Within RPBE//r2SCAN+rVV10, the reaction 1/2 Br2(g) → Br(surface) on rhodium (111) surface, bare before adsorption, with 1.3 × 10¹⁴ Br atoms/cm² adsorbed (surface area of 0.75 nm² per cell) (remark: r2SCAN+rVV10 missed its lab check; its electronic state is in doubt; r2SCAN+rVV10's magnetism here may be an artefact) is found to have a mean reaction energy between zero coverage and this coverage of -1.58 eV.